Simulation summary

Crystal; System; Theory; Remark; Net spin on the atom (in its Voronoi cell) [electrons]
m-ZrO2; Ga–Cl defect pair (Ga_Zr–Cl_O), charge -1, spin 1/2, on the O site with 3 Zr at a mean 2.09 Å, about C1 symmetry, nucleus: Zr with 7 O at 2.05 to 2.30 Å, 3.29 Å from the atom with the most spin; PBEsol on HSE06 geometries; this charge is never the stable one; 0.048
m-HfO2; Nb–F defect pair (Nb_Hf–F_O), charge 0, spin 1, on the O site with 3 Hf at a mean 2.08 Å, about C1 symmetry, nucleus: Hf with 7 O at 2.05 to 2.26 Å, 3.35 Å from the atom with the most spin; PBEsol on HSE06 geometries; -; 0.015